formula  case  method  Al–F distance (bond formed in the reaction) [angstrom]  Mayer bond order (MBO) of the Al–F bond created during the reaction
transition state of the gas-phase ligand exchange MoF5 + Al(N(CH3)2)3 → Mo(N(CH3)2)F4 + Al(N(CH3)2)2F  2S+1 = 2, step 2 of a 2-step path  ωB97X-D3(BJ)  1.75  0.71
the transition state of the gas-phase ligand exchange ReF6 + AlI3 → ReF5I + AlFI2  doublet path, step 2 of 2  ωB97X-D3(BJ)  1.71  0.84